Calculated properties

formula & system & method & bond length C-Ge (at the defect) [Å] & net spin moment [μB] \\
\hline
β-gallia & germanium-carbon pair (GeGa–CO), charge state 0, 3-fold coordinated O site and 4-fold coordinated Ga site, C1 symmetry & r²SCAN & 1.830 & 1 \\